Calculated properties

* Al2Ni3Co (P4mm): SCAN mean density of states in a window of roughly ±0.4 eV centred on E_F 0.531 states/eV per atom, spin polarization P close to the Fermi level -8.76 %, maximum local spin moment 1.542 μB
* TiHf2NbC4 (R3m), neutral C vacancy (next to 6 Hf), 32-atom cell: PBEsol mean density of states in a window of roughly ±0.4 eV centred on E_F 0.246 states/eV per atom
* SrMg8Zn4 (C2/m), neutral Mg-on-Zn antisite, 26-atom cell: r2SCAN (remark: doubtful) mean density of states in a window of roughly ±0.4 eV centred on E_F 0.361 states/eV per atom
* Y8As3Te4Se (R-3m), neutral Y interstitial, 32-atom cell: HSE06 mean density of states in a window of roughly ±0.4 eV centred on E_F 0.389 states/eV per atom
* WMoHf4Si4 (P4/m): r²SCAN+SOC mean density of states in a window of roughly ±0.4 eV centred on E_F 0.303 states/eV per atom, mixing enthalpy with respect to P4/mbm Hf2WSi2 and P4/mbm Hf2MoSi2 0.291 meV/atom
* SrCa3Mg4 (P4/mmm), neutral Ca-on-Sr antisite, 32-atom cell: OFR2 mean density of states in a window of roughly ±0.4 eV centred on E_F 0.837 states/eV per atom
* GaTi4C2S (P-6m2), Ge on the Ga site, 1 in every 4 substituted: rev-vdW-DF2 mean density of states in a window of roughly ±0.4 eV centred on E_F 0.339 states/eV per atom
* fluorite-type PtSn2 (Fm-3m): r²SCAN-L (remark: doubtful) mean density of states in a window of roughly ±0.4 eV centred on E_F 0.426 states/eV per atom
* Mo2Zr2C3 (R3m): PBEsol mean density of states in a window of roughly ±0.4 eV centred on E_F 0.542 states/eV per atom
* Zn4Rh2GeSi (P-6m2), Au on the Rh site (next to 3 Ge and 8 Zn), 1 in every 8 substituted: r²SCAN+SOC mean density of states in a window of roughly ±0.4 eV centred on E_F 0.166 states/eV per atom
* LaTiGe3 (P63/mmc), Y substituting for La, 1 in 6: r2SCAN mean density of states in a window of roughly ±0.4 eV centred on E_F 0.284 states/eV per atom
* Y4AsPSe2 (P2/m): LDA mean density of states in a window of roughly ±0.4 eV centred on E_F 0.331 states/eV per atom
* Ir4Pt5 (I4/mmm), neutral Pt vacancy (next to 6 Ir and 6 Pt), 27-atom cell: r2SCAN mean density of states in a window of roughly ±0.4 eV centred on E_F 1.248 states/eV per atom
* SnTi2 (P63/mmc), Ag on the Sn site, 1 in every 12 substituted: LDA mean density of states in a window of roughly ±0.4 eV centred on E_F 1.076 states/eV per atom
* Zr3MgN (Pm-3m), As on the N site, 1 in every 8 substituted: vdW-DF3-opt2 mean density of states in a window of roughly ±0.4 eV centred on E_F 0.634 states/eV per atom
* Pd2Pt5Nb (I4/mmm), Ta on the Nb site, 1 in every 5 substituted: r2SCAN mean density of states in a window of roughly ±0.4 eV centred on E_F 0.808 states/eV per atom
* Zr6HfSc (Amm2), Nb on the Hf site, 1 in every 4 substituted: r²SCAN+D3(BJ)-ATM mean density of states in a window of roughly ±0.4 eV centred on E_F 0.885 states/eV per atom
* Zn2Au3Ti (P4/mmm), Cu on the Zn site, 1 in every 8 substituted: PBEsol mean density of states in a window of roughly ±0.4 eV centred on E_F 0.535 states/eV per atom, spin polarization P close to the Fermi level 5.61 %, net magnetic moment of the simulation cell (spin only) 3.278 μB, maximum local spin moment 0.653 μB
* β-Ti3Au (Pm-3n), Cu substituting for Ti, 1 in 24: HSE06 mean density of states in a window of roughly ±0.4 eV centred on E_F 0.637 states/eV per atom
* Ta7Mo (P-1), neutral Ta-on-Mo antisite, 32-atom cell: PBEsol mean density of states in a window of roughly ±0.4 eV centred on E_F 1.217 states/eV per atom
* Zr3Ti3Ge2P (P-62m), neutral B interstitial, 27-atom cell: PBEsol mean density of states in a window of roughly ±0.4 eV centred on E_F 0.541 states/eV per atom
* InZnGeAs3 (Cm): r²SCAN+SOC mean density of states in a window of roughly ±0.4 eV centred on E_F 0.044 states/eV per atom
* Zr2MgN3 (Pnma), Cu on the Mg site, 1 in every 8 substituted: HSE06 mean density of states in a window of roughly ±0.4 eV centred on E_F 0.136 states/eV per atom
* PdPtF5 (C2/c), neutral interstitial Cu, supercell size: 28 atoms: PBEsol mean density of states in a window of roughly ±0.4 eV centred on E_F 0.449 states/eV per atom, spin polarization P close to the Fermi level 16.47 %, net magnetic moment of the simulation cell (spin only) 1.004 μB, maximum local spin moment 1.104 μB
* Sn3Ru8FeSc6 (Cm), pair in the middle configuration: r2SCAN mean density of states in a window of roughly ±0.4 eV centred on E_F 0.562 states/eV per atom, spin polarization P close to the Fermi level -7.82 %, net magnetic moment of the simulation cell (spin only) 4.777 μB, maximum local spin moment 2.817 μB
* Ta3Nb4N7 (Amm2), O substituting for N (site 1 of 7), 14.3% O: HSE12s mean density of states in a window of roughly ±0.4 eV centred on E_F 0.139 states/eV per atom
* PtTaSe2Te2 (P-3m1), neutral Se vacancy, supercell size: 24 atoms: LDA mean density of states in a window of roughly ±0.4 eV centred on E_F 0.495 states/eV per atom
* AlCr6P (Pm-3), Cu on the Cr site, 1 in every 24 substituted: PBEsol mean density of states in a window of roughly ±0.4 eV centred on E_F 0.740 states/eV per atom
* Sn2Ti2SSe7 (P1), neutral Se vacancy (site 2 of 5), supercell size: 36 atoms: mBEEF mean density of states in a window of roughly ±0.4 eV centred on E_F 0.214 states/eV per atom
* Mg9Si5 (P63/m), Ga substituting for Si (site 2 of 3), 1 in 10: r2SCAN mean density of states in a window of roughly ±0.4 eV centred on E_F 0.197 states/eV per atom
* AlPd3La2Si4 (P-4m2), neutral Si vacancy (site 1 of 3), supercell size: 40 atoms: PBEsol mean density of states in a window of roughly ±0.4 eV centred on E_F 0.382 states/eV per atom
* Zn11NiY (P-1), neutral Zn vacancy (next to 2 Ni and 8 Zn), supercell size: 26 atoms: r2SCAN mean density of states in a window of roughly ±0.4 eV centred on E_F 0.379 states/eV per atom